{"formula": "beta-Si3N4", "sg": "P63/m", "case": "In on Si's site, charge -3, In relaxed off the site, like an interstitial beside a vacancy", "xc": "HSE", "remark": "its small supercell probably lowers the symmetry", "interatomic distance between In and the closest of the nitrogen atoms neighboring it or its unrelaxed position [Å]": 2.19, "In–N bond-stretching force constant (closest N atom among the neighbours of In and of its original site) [eV/Å²]": 6.5, "length of each of the 2nd through 3rd shortest In–N contacts, counting neighbors of In and of its unrelaxed position [Å]": 2.29, "longitudinal force constant between In and each of the 2nd to 3rd nearest N atoms neighboring it or its starting site [eV/Å²]": 3.4, "In–N distance (4th nearest N among the neighbors of In and of its original site) [Å]": 3.74, "k_stretch(In–N) for the 4th closest N to In among those adjacent to it or to its initial site [eV/Å²]": -0.5}